Computed values

r2SCAN+rVV10 predicts that the Cs-Au compound Cs2Au3 (Immm, orthorhombic) has a net magnetic moment of 0.00 μB/atom.

DFT-r2SCAN gives Tl8B2Se6BrCl (Cm, monoclinic) a volume of 30.3 Å³/atom.

r2SCAN+rVV10 gives Bi2Ge2TeSe4 (P-3m1, trigonal) a density of 6.92 g/cm³, an energy above competing phases of 45 meV/atom and a cohesive energy of 3.23 eV/atom.

DFT-HSE06 predicts that the Sr-Mg-Bi compound SrMg2Bi2 (P-3m1, trigonal) has a theoretical least direct gap of 1.13 eV.

r2SCAN with the coupling to phonons gives the zirconium beryllium silicide ZrBeSi (P63/mmc, hexagonal) a Sommerfeld coefficient γ in r2SCAN of 0.97 mJ/(mol K²).

phonons alone in PBEsol, at 300 K gives the yttrium rhodium hydride YRhH3 (Cmcm, orthorhombic) a mean free path of electrons at 300 K of 15.6 nm.

DFT (LDA) gives the potassium uranium zirconium oxide K2UZrO6 (Fm-3m, cubic) (remark: without LO-TO splitting) a highest zone-center phonon frequency of 854 cm-1.

G0W0@r2SCAN (with r2SCAN's spin-orbit coupling added) gives RbTlBi2S4 (C2) a theoretical least direct gap by G0W0 with spin-orbit coupling of 1.81 eV and a theoretical excess of the least direct gap over the band gap by G0W0 with spin-orbit coupling of 0.03 eV.